rev-vdW-DF2 predicts that ordered TaTe1.75S0.25 in Pm (biaxial ε_∥ = +1.5%, (001) plane) has a density of states within about 0.4 eV of the Fermi level of 0.555 states/eV per atom, an energy relative to the unstrained cell of 4.799 meV/atom and a mean in-plane stress, positive in tension of 1.983 GPa.
r2SCAN predicts that Pu2C3-type yttrium sesquicarbide ([110] axis strained uniaxially by -3%) has a density of states within about 0.4 eV of the Fermi level of 0.291 states/eV per atom, an energy relative to the unstrained cell of 3.644 meV/atom and a uniaxial stress, positive in tension of -4.372 GPa.
r2SCAN+rVV10 gives Co2PdSe4 in P1 (P1 atomic arrangement) a density of states within about 0.4 eV of the Fermi level of 0.494 states/eV per atom.
BLYP predicts that HfTiAu2Cu2In2 in I-4 has a density of states within about 0.4 eV of the Fermi level of 0.747 states/eV per atom.